Simulation summary

Task: estimate the r²SCAN result for Ca5Lu2O8 (Immm).
Answer: density 5.24 g/cm³, energy above competing phases 76 meV/atom and cohesive energy 6.14 eV/atom

Q: What does r2SCAN+rVV10 give for shcherbinaite (V2O5)?
A: The density is 3.50 g/cm³, the energy above competing phases is 13 meV/atom and the cohesive energy is 5.94 eV/atom.
In experiments on it, the density is 3.35 g/cm³ (orthorhombic, theoretical density) and the cohesive energy is 5.6292 eV per atom (0 K).

Q: What does r2SCAN+rVV10 give for Cu2CdSiS4 (Pc)?
A: The magnetic moment is 0.00 μB/atom.

Q: What does r²SCAN give for KBiO(SO4) (P-1)?
A: The formation energy is -1.67 eV/atom.

Task: estimate the r²SCAN result for C40 VSi2.
Answer: formation energy -0.47 eV/atom
When it is measured, the formation enthalpy is -125.6 kJ/mol (hexagonal).

Task: estimate the r²SCAN result for Ni2RhCu (P4/mmm) (remark: the magnetic order is undecided).
Answer: magnetic moment 0.57 μB/atom

Task: estimate the GGA-PBEsol result for RbZn4SbTe3O16 (P2/m).
Answer: volume 13.5 Å³/atom

Q: What does HSE give for Cd(OH)Cl (R-3m)?
A: The calculated band gap is 0.00 eV.